{"formula": "α-cristobalite SiO₂(101) at a hydroxyl coverage of 4.9 nm⁻² (one OH per silanol Si)", "case": "reaction O-H* + Ti(OEt)4 → O-Ti(OEt)3* + EtOH (first ligand exchange), 1.63 nm² supercell", "xc": "HSE06-D3(BJ)//r2SCAN+rVV10", "calculated energy gap of the unreacted thin slab including surface states [eV]": 7.75, "E_HOMO − E_vac of the slab before the reaction step [eV]": -9.20, "lowest unoccupied orbital energy of the unreacted slab on the vacuum scale [eV]": -1.44, "calculated band gap of the thin slab at the transition state (surface states included) [eV]": 5.53, "calculated E_gap (thin slab, incl. surface states, after reaction, any gas product removed) [eV]": 5.44, "highest occupied orbital energy E_HOMO of the reacted slab (vacuum level at zero, any gaseous product desorbed) [eV]": -7.54}